DFT results

Formula, Functional, Remark, Result
gas-phase reaction AlEt3(NHMe2) → AlEt3 + HNMe2, ωB97M(2)//PBE0-D3(BJ), this method missed its lab check, bond dissociation enthalpy at 298 K 117.8 kJ/mol
gas-phase reaction Ir(C5Me5)(C2H4)2 → Ir(C5Me5)(C2H4) + C2H4, ωB97M-V//PBE0-D3(BJ), not checked against measurements, bond dissociation enthalpy at 298 K 200.2 kJ/mol; Gibbs energy of reaction at 298 K and 1 bar 147 kJ/mol; Gibbs energy of reaction at 500 K and 1 bar 111 kJ/mol; Gibbs energy of reaction at 700 K and 1 bar 76 kJ/mol